Calculated properties

V_O + N near the interface of a-Al2O3 on a-InGa3Zn2O8, 2.6 Å into the amorphous InGa3Zn2O8 from interface 1
functional: TASK
remark: one site in one model; a metastable level in HSE06; the glass itself may hold the carrier; the same calculation in HSE06 missed its lab check
transition level above valence band of amorphous InGa3Zn2O8 (0/-1): 0.91 eV